Within r2SCAN+rVV10, TaPtTe5 in Cmcm is found to have a density of states within about 0.4 eV of the Fermi level of 0.250 states/eV per atom.
A neutral vacancy on the tin sublattice in La2Ga2Sn in P4/mbm (30-atom simulation cell) was studied in BEEF-vdW, where its density of states within about 0.4 eV of the Fermi level equals 0.755 states/eV per atom.
A neutral vacancy on the platinum sublattice (site 2 of 4) in Ti2Pt9In in P4/mmm (24-atom simulation cell) was studied in r2SCAN+SOC, where its density of states within about 0.4 eV of the Fermi level equals 0.388 states/eV per atom.
Within TM, a neutral vacancy on the copper sublattice (4-fold site) in covellite CuS (36-atom simulation cell) is found to have a density of states within about 0.4 eV of the Fermi level of 0.385 states/eV per atom.